* clean tungsten (110) surface, reaction Mo(CO)6 → Mo(CO)5* + CO* at a full inhibitor layer of acetic acid (bound by AcOH → C2H3O2* + ½ H2; 7.4 per nm²), 1.48 nm² cell: rev-vdW-DF2//r2SCAN+rVV10 (remark: not checked against measurements; a structure isn't fully relaxed; from a constrained structure, not a true saddle; the inhibitors move aside, over an unknown barrier) ETS − E(separated reactants) 6.02 eV, activation barrier from the adsorbed state 6.32 eV, inhibitor-induced shift in transition-state energy (inhibited minus uninhibited surface, each at its best site) 10.86 eV
* amorphous Al2O3 with 7.2 OH/nm², reaction O-H* + MoF6 → O-MoF5* + HF at a full inhibitor layer of acetic acid (bound by AcOH + OH* → C2H3O2* + H2O; 5.4 per nm²), 1.11 nm² cell: optB88-vdW//r2SCAN+rVV10 (remark: not checked against measurements; from a constrained structure, not a true saddle; its electronic state is in doubt; one patch of a glass that a learned potential made; the constraint may raise the top; the reference layer relaxed to a lower form; the slab has a lower form; the true top may be higher) ETS − E(separated reactants) 2.30 eV, activation barrier from the adsorbed state 2.85 eV, inhibitor-induced shift in transition-state energy (inhibited minus uninhibited surface, each at its best site) 3.23 eV
* amorphous SiO2 with 4.1 OH/nm², reaction [C4H9O3P]H* + MoF6 → [C4H9O3P]MoF5* + HF at a full inhibitor layer of butylphosphonic acid (bound by BuPO3H2 + OH* → PC4H10O3* + H2O; 3.4 per nm²), 1.45 nm² cell: r2SCAN+rVV10 (remark: not checked against measurements; from a constrained structure, not a true saddle; one patch of a glass that a learned potential made; the products lie above the transition state; the slab has a lower form; the top may be a constrained point on the way into the layer) ETS − E(separated reactants) 0.03 eV
* clean ruthenium (0001) surface, reaction RuO4 → RuO3* + O* at a full inhibitor layer of iodoethane (bound by EtI → C2H4* + I* + ½ H2; 2.5 per nm²), less one molecule per cell,, 1.57 nm² cell: r2SCAN+rVV10 (remark: not checked against measurements) ETS − E(separated reactants) -5.49 eV, inhibitor-induced shift in transition-state energy (inhibited minus uninhibited surface, each at its best site) -0.23 eV, adsorbed-product state energy with respect to the isolated reactants -5.53 eV
* NH2/NH-terminated amorphous Si3N4 (4.3 NH2/nm², 4.3 NH/nm²), reaction N-H* + Hf(NMe2)4 → N-Hf(NMe2)3* + HNMe2 (Hf(NMe2)4 = tetrakis(dimethylamido)hafnium) at a full inhibitor layer of dichlorodimethylsilane (bound by SiMe2Cl2 + H* → SiC2H6Cl* + HCl; 2.6 per nm²), 1.16 nm² cell: HSE06-D3(BJ)//r2SCAN+rVV10 (remark: not checked against measurements; its edge-sharing tetrahedra may be unusually reactive; one patch of a glass that a learned potential made; the slab has a lower form) ETS − E(separated reactants) 1.10 eV, activation barrier from the adsorbed state 1.92 eV, inhibitor-induced shift in transition-state energy (inhibited minus uninhibited surface, each at its best site) 2.03 eV, adsorbed-product state energy with respect to the isolated reactants 0.95 eV, ΔEr for non-interacting reactants going to non-interacting products 0.29 eV